Calculated properties

crystal  method  nearest Ir neighbor distance at the minimum-energy binding site [Å]  height above the topmost atom of the clean surface at the most stable adsorption site [Å]  Bader charge at the preferred adsorption site [e]  absolute Hirshfeld spin moment of the adatom at its most stable site [μB]  hcp−fcc hollow-site energy difference [eV]
Ga/Ir(111) (single adatom)  r²SCAN+rVV10  2.50  1.93  0.53  0.00  -0.070